r2SCAN gives hexagonal LaRh₆GeSb₃ (P6̄m2) an interband contribution to ε2 at 3 eV of 13 and an interband contribution to ε2 at 5 eV of 9.2.

r2SCAN predicts that BaMnGa2Ge (P4/mmm) has an interband contribution to ε2 at 3 eV of 19 and an interband contribution to ε2 at 5 eV of 6.0.

r2SCAN gives orthorhombic Ba₃Pd₂Ga₃ (Cmcm) an interband contribution to ε2 at 0.5 eV of 65, an interband contribution to ε2 at 0.75 eV of 48, an interband contribution to ε2 at 1 eV of 30, an interband contribution to ε2 at 1.25 eV of 22, an interband contribution to ε2 at 1.5 eV of 17 and an interband contribution to ε2 at 2 eV of 10.

r2SCAN gives V₅SiB₂ T2 phase an interband contribution to ε2 at 0.5 eV of 49, an interband contribution to ε2 at 0.75 eV of 57, an interband contribution to ε2 at 1 eV of 39, an interband contribution to ε2 at 1.25 eV of 33, an interband contribution to ε2 at 1.5 eV of 29 and an interband contribution to ε2 at 2 eV of 23.

r2SCAN predicts that Ba3Ag2Au4 (C2/m) has an interband contribution to ε2 at 0.5 eV of 31, an interband contribution to ε2 at 0.75 eV of 20, an interband contribution to ε2 at 1 eV of 10, an interband contribution to ε2 at 1.25 eV of 11, an interband contribution to ε2 at 1.5 eV of 15 and an interband contribution to ε2 at 2 eV of 12.

r2SCAN gives orthorhombic Ag₃In₂Sn (Cmcm) an interband contribution to ε2 at 3 eV of 8.1 and an interband contribution to ε2 at 5 eV of 3.0.

r2SCAN predicts that orthorhombic LaCu₅Si₃ (Cmcm) has an interband contribution to ε2 at 0.5 eV of 58, an interband contribution to ε2 at 0.75 eV of 46, an interband contribution to ε2 at 1 eV of 43, an interband contribution to ε2 at 1.25 eV of 35, an interband contribution to ε2 at 1.5 eV of 24 and an interband contribution to ε2 at 2 eV of 19.

r2SCAN+rVV10 gives hexagonal LaAuBi (P6₃/mmc) an interband contribution to ε2 at 3 eV of 15 and an interband contribution to ε2 at 5 eV of 7.0.

r2SCAN gives tetragonal YSc₃Ru₂ (P4/mmm) an interband contribution to ε2 at 0.5 eV of 71, an interband contribution to ε2 at 0.75 eV of 40, an interband contribution to ε2 at 1 eV of 27, an interband contribution to ε2 at 1.25 eV of 26, an interband contribution to ε2 at 1.5 eV of 21 and an interband contribution to ε2 at 2 eV of 13.

r2SCAN predicts that trigonal LaMgPd₂Si₂ (P3̄m1) has an interband contribution to ε2 at 3 eV of 7.8 and an interband contribution to ε2 at 5 eV of 8.0.

r2SCAN predicts that tetragonal Ta₅Cu₄Ge₄ (I4/m) has an interband contribution to ε2 at 0.5 eV of 44, an interband contribution to ε2 at 0.75 eV of 44, an interband contribution to ε2 at 1 eV of 36, an interband contribution to ε2 at 1.25 eV of 32, an interband contribution to ε2 at 1.5 eV of 28 and an interband contribution to ε2 at 2 eV of 20.

r2SCAN gives tetragonal Y₅CoRh₄ (P4/mmm) an interband contribution to ε2 at 0.5 eV of 73, an interband contribution to ε2 at 0.75 eV of 50, an interband contribution to ε2 at 1 eV of 34, an interband contribution to ε2 at 1.25 eV of 24, an interband contribution to ε2 at 1.5 eV of 18 and an interband contribution to ε2 at 2 eV of 11.

r2SCAN predicts that tetragonal BaNi₂Sb₂ (I4/mmm) has an interband contribution to ε2 at 3 eV of 7.7 and an interband contribution to ε2 at 5 eV of 7.0.

r2SCAN gives orthorhombic Ca₂Ag₂In (Immm) an interband contribution to ε2 at 0.5 eV of 55, an interband contribution to ε2 at 0.75 eV of 66, an interband contribution to ε2 at 1 eV of 41, an interband contribution to ε2 at 1.25 eV of 41, an interband contribution to ε2 at 1.5 eV of 20 and an interband contribution to ε2 at 2 eV of 8.8.

r2SCAN+U gives Pu2ClF6 (Immm) an interband contribution to ε2 at 0.5 eV of 0.01, an interband contribution to ε2 at 0.75 eV of 0.01, an interband contribution to ε2 at 1 eV of 0.07, an interband contribution to ε2 at 1.25 eV of 0.06, an interband contribution to ε2 at 1.5 eV of 0.05 and an interband contribution to ε2 at 2 eV of 0.33.

r2SCAN predicts that hexagonal Sc₃Ni₁₁Si₄ (P6₃/mmc) has an interband contribution to ε2 at 3 eV of 11 and an interband contribution to ε2 at 5 eV of 6.5.